Computed values

We ran r²SCAN on the (101) surface of TlZnO(AsO4) [Pnnm] and found that its surface energy σ is 0.31 J/m².
When a rhombohedral HfZrC(0001) slab [R3m, No. 160] is calculated with r²SCAN, the surface energy σ is 1.73 J/m².
We ran r²SCAN on a trigonal Mg3Nb6O11(0001) slab [P-3m1, No. 164] (remark: may be polar) and found that its surface energy σ is 1.65 J/m².
When a rhombohedral Lu2ZrWRu4(11-20) slab [R-3m, No. 166] is calculated with r²SCAN, the surface energy σ is 2.10 J/m².
When a cubic Ni4Zn3Ge(110) slab [Im-3m, No. 229] (nonmagnetic calculation) is calculated with r²SCAN, the surface energy σ is 1.43 J/m².
When the (011) surface of PdCu47Ge6 [P1] is calculated with r²SCAN, the surface energy σ is 1.40 J/m².
When the (010) surface of Cu5TaO6 [C2/m] is calculated with r2SCAN+U+rVV10, the surface energy σ is 0.82 J/m².
When an orthorhombic HfNi(001) slab [Pmma, No. 51] (nonmagnetic calculation) is calculated with r²SCAN, the surface energy σ is 1.66 J/m².
We ran r²SCAN on an orthorhombic Lu2Th(CN2)5(010) slab [Pmmm, No. 47] and found that its surface energy σ is 0.62 J/m².
We ran r²SCAN on a rhombohedral RbThS2(0001) slab [R-3m, No. 166] and found that its surface energy σ is 0.43 J/m².
We ran GGA-PBEsol on a Heusler Au2CuAl(331) slab and found that its surface energy σ is 1.26 J/m².
When a hexagonal Pd4V3Mo4N5(0001) slab [P-6m2, No. 187] is calculated with r²SCAN, the surface energy σ is 1.56 J/m².
When a triclinic LiCu3ZnSi2S7(010) slab [P1, No. 1] is calculated with r²SCAN, the surface energy σ is 0.52 J/m².
When an orthorhombic Ir2Ga2Sn(021) slab [Pbcn, No. 60] is calculated with r²SCAN, the surface energy σ is 1.33 J/m².
When a rhombohedral beryllium sulfide(11-20) slab [R3m, No. 160] is calculated with r²SCAN, the surface energy σ is 0.65 J/m².
When the (112) surface of AlPO4 [Cmcm] is calculated with r²SCAN, the surface energy σ is 0.67 J/m².
We ran r²SCAN on the (211) surface of MnFe4Si3 [Im-3m] and found that its surface energy σ is 2.32 J/m².
We ran r2SCAN+rVV10 on the (112) surface of Ba2PdH4 [Pnma] and found that its surface energy σ is 0.66 J/m².
When the (10-12) surface of Hf5As4 [P63/mcm] is calculated with r²SCAN, the surface energy σ is 1.15 J/m².
When a rhombohedral Y2Pd6B(21-31) slab [R-3m, No. 166] is calculated with GGA-PBEsol, the surface energy σ is 1.63 J/m².
When the (201) surface of LiHgGaS3 [Cc] is calculated with r²SCAN, the surface energy σ is 0.49 J/m².
When a monoclinic ordered NaIn0.4Ga0.6O2(10-1) slab [C2/m, No. 12] is calculated with r2SCAN+rVV10, the surface energy σ is 0.88 J/m².
We ran r²SCAN on a hexagonal AcAl3(0001) slab [P6_3/mmc, No. 194] and found that its surface energy σ is 1.16 J/m².
When an orthorhombic CsCdAlTe3(010) slab [C222_1, No. 20] is calculated with r2SCAN+rVV10, the surface energy σ is 0.18 J/m².